DFT results

XeF2 adsorption complex on an amorphous SiO2 surface carrying Si-CH3 groups (4.1 groups/nm²), molecular adsorption, coverage 0.69 nm⁻² by rev-vdW-DF2//r²SCAN+rVV10 (remark: not checked against measurements; one small patch, and a learned potential made the glass; at best metastable, as a reacted form is lower in r2SCAN+rVV10) → adsorption energy, defined as E(adsorbate/surface) − E(surface) − E(free adsorbate) -0.34 eV
Ag2As2Ba (I4/mmm), crystal structure from r2SCAN by HSE06 → ρ₀λ product along a (constant mean free path approximation) 73.1 ×10⁻¹⁶ Ω m², resistivity–mean free path product for transport along c, constant-λ approximation 44.0 ×10⁻¹⁶ Ω m², ratio λ/⟨σ⟩ of mean free path to direction-averaged conductivity (constant λ) 59.9 ×10⁻¹⁶ Ω m²
Mo(C6H6)2 adsorbed on bare Cu(111), coverage 1.14 per nm², intact by rev-vdW-DF2 (remark: the same calculation in r2SCAN+rVV10 missed its lab check) → adsorption energy, defined as E(adsorbate/surface) − E(surface) − E(free adsorbate) -0.84 eV
electron-impact ion-pair formation from gas-phase CHBrI giving CBrI⁺ and H⁻ by ωB97M-V//ωB97X-D3(BJ) (remark: not checked against measurements) → thermochemical threshold Eth(0 K) 11.53 eV
reaction Ti(N(CH3)2)2* → Ti(CH3NCH2)(N(CH3)2)* + H* on Si-terminated C49-TiSi2(021) (axes a < c < b) by harmonic transition-state theory on r²SCAN+rVV10//rev-vdW-DF2 (remark: the same calculation in rev-vdW-DF2 missed its lab check on barriers; the barrier may be too low, as DFT didn't follow the whole path) → log10(kf/s⁻¹) at 200 °C 3.8, log10(kf/s⁻¹) at 300 °C 5.2, log10(kf/s⁻¹) at 400 °C 6.2, common logarithm of the rate constant of the back reaction in s⁻¹ per site, at 300 °C and unit coverages 3.8
N vacancy near the interface of Si3N4 on polar Al0.25Ga0.75N surfaces, depth 2.3 Å in a-Si3N4 from interface 2 with the N face (000-1) of Al0.25Ga0.75N, site with 3 Si neighbours by HSE06 (remark: one site in one model; the defect moves or rebonds away from this site) → spin-only total magnetic moment of the supercell, charge state -1 0.00 μB, minimum silicon–silicon separation across the vacancy in the -1 charge state 2.72 Å
the gas-phase dissociative ionization e⁻ + GaH3(py) → GaH3⁺ (as loosely held pieces) + pyridine + 2 e⁻, py: pyridine by ωB97M-V//ωB97X-D3(BJ) (remark: not checked against measurements) → thermochemical threshold Eth(0 K) 11.16 eV
clean W(110) surface, reaction [C5H7O2]* + MoF6 → F* + [C5H7O2]MoF5* at a full inhibitor layer of acetylacetone (enol) (bound by Hacac → C5H7O2* + ½ H2; 2.7 per nm²), cell footprint 1.48 nm² by r²SCAN+rVV10 (remark: not checked against measurements; from a constrained structure, not a true saddle; its electronic state is in doubt; the adsorbed precursor is ionized, so this holds only at about one per cell) → reaction barrier from the adsorbed state 0.90 eV
Al (Fm-3m), substitutional Co (Al site) at the 1/2⟨110⟩ dislocation of 60° character, 1/2⟨110⟩(111) slip system, dislocation line along ⟨110⟩, one defect every 8.5 Å along the dislocation by RPBE on PBEsol geometries (remark: the same calculation in r2SCAN missed its lab check) → dislocation binding energy Eb (Eb > 0 means attraction) 0.36 eV
O-precovered Ru(0001) (0.25 ML, hcp sites, 2×2), C atom (bonded to O and Ru, and to 3 Ru of the surface; one of 3 alike) of intact adsorbed tricarbonyl(2,3-dimethylbutadiene)ruthenium, adsorbate coverage of 0.99 per nm² by r²SCAN on r²SCAN+rVV10 geometries (remark: at best metastable, as a reacted form is lower) → Bader effective charge of carbon in the ground state 0.48 e, net Bader charge of the core-ionized carbon atom, core-hole charge included -0.22 e, extra electrons in the adsorbate's Bader volumes with the core hole relative to the ground state (overestimate of charge transfer) 1.08, range of initial-state C 1s core-level shifts among like atoms (max − min) 0.12 eV
H2O adsorbed on clean Ge(100)-(2×2), primitive cell, buckled dimers, molecular adsorption, coverage 0.78 nm⁻² by r²SCAN+rVV10 → shortest adsorbate–surface O–Ge distance 2.21 Å, largest Δd(O-H) on adsorption 0.013 Å
gas-phase DEA reaction NbCl5(PH3) + e⁻ → NbCl4(PH3)⁻ + Cl by r²SCAN-D4//ωB97X-D3(BJ) (remark: not checked against measurements) → thermochemical threshold Eth(0 K) 0.72 eV
Si3W5 (I4/mcm), O substituting for W in an off-center position, crystallographic W site with multiplicity 4 and Wyckoff letter b by LAK + defect scattering theory (remark: not checked against measurements; spin-orbit coupling would change it) → orientationally averaged specific residual resistivity (dilute limit) 58.9 μΩ cm per at.%
InPdSr (Pnma), structure optimized with r2SCAN, axes chosen so that c > a > b by LAK → specific Sharvin conductance, (111) plane 0.454 ×10¹⁵ S/m²
amorphous In-Ga-Zn oxide (In:Ga:Zn = 10:1:1), O atom (bonded to 2 In and 2 Zn; 3.07 Å from the defect) at an O vacancy holding one H (charge -1; as H on metal; the missing O was bonded to 3 In and 1 Zn; nearest metals In at 1.7 Å, In at 2.0 Å, In at 2.3 Å, In at 3.5 Å and In at 3.9 Å) by r2SCAN (remark: such values missed their lab check; a learned potential made the glass; it may ionize in a larger cell; metals trap two of the electrons, and in HSE06 such forms are almost never as stable as charge +1) → C_Q(¹⁷O) 1.09 MHz, electric-field-gradient (EFG) asymmetry η 0.82
gas-phase dissociative ionization e⁻ + SiH2(OMe) → SiH2 + OCH3⁺ (rearranged) + 2 e⁻ by CCSD(T)//ωB97X-D3(BJ) (remark: not checked against measurements) → thermochemical threshold Eth(0 K) 10.86 eV
hydroxylated monoclinic ZrO2 (-111) surface with a bridging OH density of 4.5 nm⁻², reaction [C6H6N]* + MoCl5 → Cl* + [C6H6N]MoCl4 at a full inhibitor layer of aniline (bound by aniline + OH* → C6H6N* + H2O; 2.3 per nm²), less one molecule per cell,, cell footprint 1.33 nm², gas pressure set to 10 Pa by transition-state theory on rev-vdW-DF2//r²SCAN+rVV10 (remark: not checked against measurements; in the adsorbed product the ligand only bridges to the surface; its electronic state is in doubt; no saddle was found; other bonds change too; the products lie above the transition state; with estimated vibrations) → log10 of the net rate per site in s⁻¹ at 250 °C, for this reaction in the absence of competing ones 4.1, log10 of the net rate per site in s⁻¹ at 400 °C, for this reaction in the absence of competing ones 4.1, log10 of the net rate per site in s⁻¹ at 550 °C, for this reaction in the absence of competing ones 4.0
gaseous ZnEt(NEt2)⁺, doublet, cation of: (diethylamido)(ethyl)zinc by ωB97X-D3(BJ) → E_ZPE 5.519 eV
antipolar orthorhombic (Pbca) ZrO2 with Ge on 6.25% of the cation sites, clamped to the polar phase's (111) plane at -3% biaxial strain, in its own lowest orientation, one quasi-random Zr30Ge2O64 cell by LDA (remark: not checked against measurements) → smallest pseudocubic lattice constant 4.929 Å, intermediate pseudo-cubic cell parameter 4.969 Å, longest pseudocubic lattice parameter 5.146 Å
amorphous InGaZnO4 (a-InGaZnO4), O atom (bonded to 2 Ga and 1 Zn; to 1 In, 2 Ga and 1 Zn without the defect; 3.20 Å from the defect) at an O vacancy (charge 0; the missing O was bonded to 1 In, 1 Ga and 2 Zn; nearest metals Ga at 1.8 Å, In at 2.3 Å, Zn at 2.5 Å, Zn at 2.5 Å and Zn at 3.2 Å) by r2SCAN (remark: such values missed their lab check; a learned potential made the glass) → C_Q(¹⁷O) 3.84 MHz, electric-field-gradient (EFG) asymmetry η 0.25
amorphous Al2O3 surface with OH at an areal density of 7.2 nm⁻², Mg atom (bonded to 2 C, and to 4 O of the surface) of intact adsorbed MgCp2, adsorbate coverage of 0.90 per nm² by r²SCAN on r²SCAN+rVV10 geometries (remark: one small patch, and a learned potential made the glass; the surface is metastable, as it has a lower form; partly dissociated, with a bond stretched by over 18%; a bond of the surface opens) → Bader effective charge of magnesium in the ground state 1.69 e, net Bader charge of the core-ionized magnesium atom, core-hole charge included 2.14 e, extra electrons in the adsorbate's Bader volumes with the core hole relative to the ground state (overestimate of charge transfer) 0.20
beta-N4Si3 (P63/m), Zn-on-Si substitution, charge state -2, free-carrier scattering neglected, directionally averaged by r²SCAN + T-matrix and Boltzmann transport (remark: this method missed its lab check on dopants that give free carriers; the defect's scattering is probably a little low; may not be converged in the phonon mesh; this method makes the pure crystal's conductivity far too high) → κ_lat(300 K) at a defect concentration of 1×10¹⁷ cm⁻³ 204 W/mK, κL at 300 K with 1 × 10¹⁸ defects/cm³ 197 W/mK, κL at 300 K with 1 × 10¹⁹ defects/cm³ 157 W/mK, κ_latt(300 K) at a defect concentration of 1×10²⁰ cm⁻³ 78.1 W/mK
bare monoclinic HfO2(-111), W atom (bonded to 6 F, and to O of the surface) of intact adsorbed WF6, coverage 0.76 per nm² by HSE06 ΔSCF on r²SCAN+rVV10 geometries (remark: its lab check passed, but had no case like this; its calibration, in a metal, may not carry over; at best metastable, as a reacted form is lower; less sure, as electrons probably drifted into a level that the hole pulls down; functionals disagree widely; less sure for a transition metal in a compound) → W 4f7/2 BE (vs. E_vac of the adsorbate-free surface, one-point calibration to experiment) 43.39 eV
a free-standing (10-10) film of 6 cation layers cut from wurtzite (P63mc) ZnO, 2×1 cell, with 2 HF taken up on each face per 34 Å² cell by r²SCAN+rVV10 (remark: not checked against measurements) → mean bond length in cation plane 1 from each surface, averaged over both sides 1.965 Å, mean bond length in cation plane 2 from each surface, averaged over both sides 1.970 Å, mean bond length in cation plane 3 from each surface, averaged over both sides 1.970 Å